WAlO4 (space group C2/m)
functional: r2SCAN meta-GGA
calculated min. direct gap: 1.449 eV